Calculated properties

Task: estimate the r²SCAN+rVV10 result for UHf3Se8 (C2/m).
Answer: g(E_F) 0.26 per eV per atom

Task: estimate the r²SCAN result for Fe2O3 (Pna21, orthorhombic).
Answer: T_CW -1470 K
Measurements on Fe2O3 (hematite, R-3c) find a Curie-Weiss temperature of -2000 K.